First-principles data

VSn3S4Te4 (P3m1) by LDA -> N(E) within ~0.4 eV of EF 0.469 states/eV per atom, spin polarization near the Fermi level 28.59 %, largest atomic spin magnetic moment 1.425 μ_B
monoclinic MnHgI2 (C2/m) by PBEsol+DMFT -> long-time d-shell moment in the paramagnet (maximum over sites) 4.856 μ_B, max. d-shell μ_inst 4.871 μ_B